Computed values

HISS run on Hf2TiMoN2(010) slab [#38], 7.5 Å thick film finished: E_vac − EF = 3.72 eV
r2SCAN run on ordered Ga0.8Al0.2As0.8Sb0.2 [#160] finished: cell volume per atom = 24.0 Å^3/atom